Simulation summary

near-interface V_Ga, fully strained (pseudomorphic) In₀.₅Ga₀.₅As on InP(001), 2.3 Å from interface 1 on the In₀.₅Ga₀.₅As side, site with 4 As neighbors by HSE06 (remark: one site in one model; one charge is only metastable; the defect moves or rebonds away from this site; not converged with the cell's size; this method missed its lab check) → transition level above valence band of InP (+2/+1) -0.08 eV, transition level below conduction band of InP (+2/+1) 1.40 eV, transition level above valence band of In0.5Ga0.5As (+1/0) 0.67 eV, transition level below conduction band of In0.5Ga0.5As (+1/0) -0.15 eV, transition level above valence band of InP (+1/0) 1.13 eV, transition level below conduction band of InP (+1/0) 0.19 eV